Calculated properties

## wadsleyite (Mg2SiO4) (Imma)
DD-RSH-CAM results
calculated DD-RSH-CAM band gap: 8.89 eV
measured: Mg2SiO4 (forsterite, olivine, Pnma): band gap 8.8 eV (approximate)